Au2Cu3InSn6 [P-3m1], (10-10) surface, 11.2 Å film / DFT-r2SCAN / surface energy 0.59 J m⁻²
Hf$_{3}$Mn$_{2}$Pd(101) surface [P4/mmm, #123], d$_{slab}$ = 9.0 Å / DFT-PBEsol / surface energy 2.42 J m⁻²
CdSn$_{4}$Te$_{5}$(100) surface [I4, #79], d$_{slab}$ = 9.8 Å / DFT-HSE06 (remark: doubtful: it includes the strain energy of another functional's geometry) / surface energy 0.20 J m⁻²
Nb5Mo3 [P4/mmm], (110) surface, 4.5 Å film / DFT-PBEsol / surface energy 2.72 J m⁻²
TaAsTe(001) surface [Immm, #71], d$_{slab}$ = 19.3 Å / PET-OMAD-S (machine-learned potential) / surface energy 1.18 J m⁻²
La$_{5}$Zn$_{4}$Al(110) surface [P4/mmm, #123], d$_{slab}$ = 10.4 Å / PET-OMat-S (machine-learned potential) / surface energy 0.64 J m⁻²
SrInP(110) surface [P4/nmm, #129], d$_{slab}$ = 9.1 Å / vdW-DF-C09 (remark: doubtful: it includes the strain energy of another functional's geometry) / surface energy 0.60 J m⁻²
Y$_{2}$FeGa$_{6}$(111) surface [Fm-3m, #225], d$_{slab}$ = 4.9 Å / PET-OMat-S (machine-learned potential) / surface energy 1.08 J m⁻²
NiAuSn3 [P21/c], (100) surface, 13.1 Å film / DFT-PBEsol / surface energy 0.51 J m⁻²
Co$_{4}$Ni$_{5}$(001) surface [I4/mmm, #139], d$_{slab}$ = 5.2 Å / HISS (remark: doubtful: it includes the strain energy of another functional's geometry) / surface energy 0.97 J m⁻²
Zr$_{8}$Au(001) surface [I4/mmm, #139], d$_{slab}$ = 6.3 Å / r²SCAN+SOC (remark: doubtful: it includes the strain energy of another functional's geometry) / surface energy 1.57 J m⁻²
HfNiP(010) surface [Pnma, #62], d$_{slab}$ = 3.7 Å / SevenNet-0 (machine-learned potential) / surface energy 1.79 J m⁻²
MgAg$_{2}$GeS$_{4}$(100) surface [I-4, #82], d$_{slab}$ = 11.3 Å / PET-OMat-S (machine-learned potential) / surface energy 0.49 J m⁻²
La$_{2}$Cu$_{6}$P$_{3}$(10-10) surface [P-62m, #189], d$_{slab}$ = 6.2 Å / r²SCAN+SOC (remark: doubtful: it includes the strain energy of another functional's geometry) / surface energy 1.03 J m⁻²
Sc$_{4}$WRu$_{5}$(110) surface [P4/mmm, #123], d$_{slab}$ = 6.6 Å / DFT-r2SCAN / surface energy 2.25 J m⁻²
Ba$_{3}$SiI$_{2}$(010) surface [Fddd, #70], d$_{slab}$ = 10.4 Å / HISS (remark: doubtful: it includes the strain energy of another functional's geometry) / surface energy 0.28 J m⁻²